O vacancy near the interface of monoclinic HfO$_{2}$ with its (001) face on amorphous SiO$_{2}$, z = 0.6 Å into amorphous SiO$_{2}$, with z = 0 at interface 1
functional: HISS
remark: one site in one model; a metastable level in HSE06; the same calculation in HSE06 missed its lab check
transition level above valence band of monoclinic HfO2 (+2/+1): 5.56 eV
transition level above valence band of monoclinic HfO2 (+1/0): 4.01 eV